MgGa6Al [P4/mmm], V(Al)[0] defect, 32-atom cell, from the pure elements | MS0 (remark: doubtful: it includes the strain energy of another functional's geometry) | defect formation energy: 0.21 eV
(100) Ta3Mo5 surface [I4/mmm], 9.0 Å film | DFT-HSE06 (remark: doubtful: it includes the strain energy of another functional's geometry) | E_surf: 3.09 J m-2
half-Heusler TiNiGe | DFT-PBEsol | average volume per atom: 14.6 A^3/atom
Ni4Cu3Zn [I4/mmm] | PET-OMat-S (machine-learned potential) | formation energy per atom: -0.02 eV/atom
(100) Hf3Al2 surface [P4_2/mnm], 15.0 Å film | DFT-HSE06 | work function: 3.83 eV
Sc5AsTe5 [C2/m], V(Te)[0] defect (site 3 of 3), 33-atom cell | MS-PBEl | near-Fermi-level density of states (DOS, window half-width ≈ 0.4 eV): 0.445 states/eV per atom
Sc4RhPt2Pd [R-3m], Pt(Pd)[0] defect, 32-atom cell | DFT-PBEsol | near-Fermi-level density of states (DOS, window half-width ≈ 0.4 eV): 0.621 states/eV per atom
(110) Tl2Cu2SnSe4 surface [Fmm2], 8.0 Å film | DFT-PBEsol | IP: 5.19 eV
(110) RuNiCuAl2 surface [I4mm], 4.2 Å film | DFT-HSE06 | computed band gap E_g: 0.00 eV
NbSe (niobium monoselenide) [P-6m2] | MS-PBEl | near-Fermi-level density of states (DOS, window half-width ≈ 0.4 eV): 0.659 states/eV per atom
InTaO4 [I41md], neutral O vacancy (next to 2 In and 1 Ta), 24-atom cell | DFT-r2SCAN | average displacement of first-nearest-neighbor atoms away from the defect site: -0.198 Å | maximum atomic displacement in the host lattice: 0.612 Å
Zn5TeS2Se2 [P1] | DFT-PBEsol | average high-frequency dielectric constant: 7.309 | long-wavelength index of refraction (isotropic average): 2.704
Sr3Cu4As4 [P-3m1], La(Sr) defect (site 2 of 2), 1 in 9 | vdW-DF3-opt1 | near-Fermi-level density of states (DOS, window half-width ≈ 0.4 eV): 0.360 states/eV per atom
Ni2In3 [P-3m1] | DFT-r2SCAN | near-Fermi-level density of states (DOS, window half-width ≈ 0.4 eV): 0.327 states/eV per atom
Y2Ni4GeSb3 [P-4m2], Bi substituting for Sb (4-fold site), 1 in 12 | SCAN+rVV10 | near-Fermi-level density of states (DOS, window half-width ≈ 0.4 eV): 0.461 states/eV per atom
RbKAg2Te2 [P-3m1], (11-20) surface, 7.1 Å film | SG4 | CBM depth below vacuum: 2.82 eV
Y3WO7 [C222_1], N(O) defect (site 2 of 5), 1 in 28 | vdW-DF2 | near-Fermi-level density of states (DOS, window half-width ≈ 0.4 eV): 0.268 states/eV per atom
Na2SrO2 [P-3m1] | HISS+SOC | computed min. direct gap: 5.119 eV
LaAg4Sn [F-43m] | AM05 | near-Fermi-level density of states (DOS, window half-width ≈ 0.4 eV): 0.487 states/eV per atom
CsTlZn2Sb2 [P-3m1], (11-20) surface, 4.5 Å film | DFT-r2SCAN | CBM depth below vacuum: 2.81 eV
GdAgCu4 [F-43m] | DFT-PBEsol | near-Fermi-level density of states (DOS, window half-width ≈ 0.4 eV): 0.501 states/eV per atom | spin polarization near E_F: -10.77 % | maximum local spin moment: 7.013 Bohr magnetons
Cs2ZrCl4Br2 [C2/m] | r2SCAN+SOC (remark: doubtful: it includes the strain energy of another functional's geometry) | formation energy per atom: -2.22 eV/atom
(101) Hf5Fe4Cu surface [P4/mmm], 12.1 Å film | DFT-PBEsol | near-Fermi-level density of states (DOS, window half-width ≈ 0.2 eV): 0.773 states/eV per atom
Sr2Sb2Te [I4/mmm], (101) surface, 16.6 Å film | r2SCAN+SOC | E_surf: 0.37 J m-2